DFT results

According to r²SCAN+rVV10, ferroelectric orthorhombic (Pca2_1) Hf0.5Zr0.5O2(111) sandwiched between short-circuited Pt(111) electrodes (6 cation planes thick, ordered alloy, fcc Pt strained to fit the film, abrupt single-domain model, polarization counted from cubic fluorite, with Y in place of all the outermost cations and 1/2 O removed for each outermost cation at its top interface, polarized toward the top interface, at the interface that the polarization points toward) (remark: not checked against measurements; an electrode reconstructed; the film reconstructed here) has a height of the first electrode layer above the film's outermost cations of 2.83 Å, a rumpling of the electrode's first atomic plane of 0.20 Å, a total Bader charge in the interface-side half of the electrode slab of -2.33 e/nm², an average net charge on the film's outermost oxygen atoms from Bader analysis of -1.24 e and a Δz_max of the film's O beyond its outermost cations of 0.87 Å.
At the r²SCAN+rVV10 level, a short-circuited capacitor of tetragonal P4mm PbZr0.5Ti0.5O3(001) with TiN(001) electrodes (17 cation planes thick, ending in PbO, ordered alloy, rock-salt TiN strained to fit the film, abrupt single-domain model, at the interface that the polarization points away from) (remark: not checked against measurements; the electrode is strained by up to 5.5%) shows a height of the first electrode layer above the film's outermost cations of 2.84 Å, a rumpling of the electrode's first atomic plane of 0.80 Å, a total Bader charge in the interface-side half of the electrode slab of 2.95 e/nm², an average net charge on the film's outermost oxygen atoms from Bader analysis of -1.22 e and a Δz_max of the film's O beyond its outermost cations of 0.61 Å.